Simulation summary

| compound | system | functional | remark | change in the barrier to electrons at the gate electrode (positive when the effective work function goes up) [eV] |
|---|---|---|---|---|
| La on Hf's site in a stack of monoclinic HfO2(001) between TiN(111) electrodes | 2.7 Å off the electrode's outermost plane at interface 1, site: 6 O, 6.3×10¹³ per cm² | GGA-PBEsol | one site in one model; the oxide holds a little charge at the Fermi level; only its sign was checked against measurements | 0.19 |